Simulation summary

According to harmonic transition-state theory on r2SCAN+rVV10//rev-vdW-DF2, the reaction Hhfac* → hfac* + H* on Rh(211) (Hhfac: hexafluoroacetylacetone (enol), hfac: hexafluoroacetylacetonate) (remark: the same calculation in rev-vdW-DF2 missed its lab check on barriers; the slab's lower magnetic state isn't used) has a log₁₀ of the forward rate constant k$_{f}$ (s⁻¹) at 200 °C of 4.9, a log₁₀ of the forward rate constant k$_{f}$ (s⁻¹) at 300 °C of 6.4, a log₁₀ of the forward rate constant k$_{f}$ (s⁻¹) at 400 °C of 7.4, a 300 °C reverse rate constant per site at unit coverages, log10(k/s⁻¹) of 2.8 and a reactive sticking coefficient at 300 °C (log10) of 0.0.

At the harmonic transition-state theory on rev-vdW-DF2 level, the reaction MoO(OH)F2* → MoO2F2* + H* on Mo(110) (remark: this method missed its lab check on barriers) shows a log₁₀ of the forward rate constant k$_{f}$ (s⁻¹) at 200 °C of 7.0, a log₁₀ of the forward rate constant k$_{f}$ (s⁻¹) at 300 °C of 8.1, a log₁₀ of the forward rate constant k$_{f}$ (s⁻¹) at 400 °C of 8.9 and a 300 °C reverse rate constant per site at unit coverages, log10(k/s⁻¹) of -1.9.

According to harmonic transition-state theory on rev-vdW-DF2, the surface reaction C5H5* → cyclo[CCHCHCHCH]* + H* over Ir(211) (remark: this method missed its lab check on barriers) has a log₁₀ of the forward rate constant k$_{f}$ (s⁻¹) at 200 °C of 2.7, a log₁₀ of the forward rate constant k$_{f}$ (s⁻¹) at 300 °C of 4.6, a log₁₀ of the forward rate constant k$_{f}$ (s⁻¹) at 400 °C of 6.0 and a 300 °C reverse rate constant per site at unit coverages, log10(k/s⁻¹) of 4.1.

According to harmonic transition-state theory on r2SCAN+rVV10//rev-vdW-DF2, the surface step NH$_{3}$* + Cl* → NH$_{2}$* + HCl* on the (110) face of tungsten (remark: the same calculation in rev-vdW-DF2 missed its lab check on barriers; only an estimate, as no saddle converged) has a log10 of the forward rate constant in s⁻¹ at 200 °C, per site at unit coverages of -6.6, a log10 of the forward rate constant in s⁻¹ at 300 °C, per site at unit coverages of -3.3, a log10 of the forward rate constant in s⁻¹ at 400 °C, per site at unit coverages of -1.0 and a 300 °C reverse rate constant per site at unit coverages, log10(k/s⁻¹) of 9.5.

At the harmonic transition-state theory on rev-vdW-DF2 level, the surface step CH$_{3}$CHC(O)CHC* + O* → CH$_{3}$CC(O)CHC* + OH* on the (0001) face of ruthenium (remark: this method missed its lab check on barriers) shows a log10 of the forward rate constant in s⁻¹ at 200 °C, per site at unit coverages of -4.2, a log10 of the forward rate constant in s⁻¹ at 300 °C, per site at unit coverages of -1.0, a log10 of the forward rate constant in s⁻¹ at 400 °C, per site at unit coverages of 1.2 and a 300 °C reverse rate constant per site at unit coverages, log10(k/s⁻¹) of 5.6.

At the harmonic transition-state theory on rev-vdW-DF2 level, the surface step CH$_{3}$* + O* → CH$_{2}$* + OH* on the (111) face of copper (remark: this method missed its lab check on barriers) shows a log10 of the forward rate constant in s⁻¹ at 200 °C, per site at unit coverages of 2.2, a log10 of the forward rate constant in s⁻¹ at 300 °C, per site at unit coverages of 4.1, a log10 of the forward rate constant in s⁻¹ at 400 °C, per site at unit coverages of 5.4 and a 300 °C reverse rate constant per site at unit coverages, log10(k/s⁻¹) of 5.4.

At the harmonic transition-state theory on RPBE//rev-vdW-DF2 level, the reaction TiF2* + H* → TiF* + HF* on N/Ti-terminated TiN(100) (remark: freeing the products takes more than this barrier; a reactant or product has no intact minimum) shows a log10 of the forward rate constant in s⁻¹ at 200 °C, per site at unit coverages of -11.3, a log10 of the forward rate constant in s⁻¹ at 300 °C, per site at unit coverages of -7.0 and a log10 of the forward rate constant in s⁻¹ at 400 °C, per site at unit coverages of -4.0.

At the harmonic transition-state theory on optB88-vdW//rev-vdW-DF2 level, the reaction Mo(NH2)F* → Mo(HF)(NH)* on Mo/N-terminated β-Mo2N(001) (remark: the same calculation in rev-vdW-DF2 missed its lab check on barriers) shows a log₁₀ of the forward rate constant k$_{f}$ (s⁻¹) at 200 °C of -11.2, a log₁₀ of the forward rate constant k$_{f}$ (s⁻¹) at 300 °C of -6.7, a log₁₀ of the forward rate constant k$_{f}$ (s⁻¹) at 400 °C of -3.4 and a 300 °C reverse rate constant, log10(k/s⁻¹) of 10.1.

At the harmonic transition-state theory on RPBE//rev-vdW-DF2 level, the reaction CH3NCH2* → CH3NCH* + H* on Al-terminated θ-CuAl2(001) shows a log₁₀ of the forward rate constant k$_{f}$ (s⁻¹) at 200 °C of 2.5, a log₁₀ of the forward rate constant k$_{f}$ (s⁻¹) at 300 °C of 4.5, a log₁₀ of the forward rate constant k$_{f}$ (s⁻¹) at 400 °C of 5.8, a 300 °C reverse rate constant per site at unit coverages, log10(k/s⁻¹) of 8.2 and a reactive sticking coefficient at 300 °C (log10) of -0.5.

According to harmonic transition-state theory on RPBE//rev-vdW-DF2, the reaction Ni(tmeda)Cl2* + SiCl3* → Ni(tmeda)Cl* + SiCl4* on Si-terminated NiSi2(111) (tmeda: tetramethylethylenediamine) (remark: close to its periodic image, so may depend on the cell's size; the path may rise further; only an estimate, as no saddle converged) has a log10 of the forward rate constant in s⁻¹ at 200 °C, per site at unit coverages of 2.1, a log10 of the forward rate constant in s⁻¹ at 300 °C, per site at unit coverages of 3.9, a log10 of the forward rate constant in s⁻¹ at 400 °C, per site at unit coverages of 5.1 and a 300 °C reverse rate constant per site at unit coverages, log10(k/s⁻¹) of -1.2.

At the harmonic transition-state theory on r2SCAN+rVV10//rev-vdW-DF2 level, H atom transfer from adsorbed CH$_{2}$N to the Si-terminated (112) surface of tetragonal MoSi$_{2}$, leaving HCN* (remark: the same calculation in rev-vdW-DF2 missed its lab check on barriers; the barrier may be too low, as DFT didn't follow the whole path) shows a log₁₀ of the forward rate constant k$_{f}$ (s⁻¹) at 200 °C of 0.2, a log₁₀ of the forward rate constant k$_{f}$ (s⁻¹) at 300 °C of 2.5 and a log₁₀ of the forward rate constant k$_{f}$ (s⁻¹) at 400 °C of 4.1.

At the harmonic transition-state theory on RPBE//rev-vdW-DF2 level, the reaction Ti(CH3CH(CH3)O)4* → Ti(CH3CH(CH3)O)3* + CH3CH(CH3)O* on Si-terminated C54-TiSi2(111) (remark: the reactant is unbound in this method, so this means little) shows a log₁₀ of the forward rate constant k$_{f}$ (s⁻¹) at 200 °C of 2.0, a log₁₀ of the forward rate constant k$_{f}$ (s⁻¹) at 300 °C of 3.9 and a log₁₀ of the forward rate constant k$_{f}$ (s⁻¹) at 400 °C of 5.3.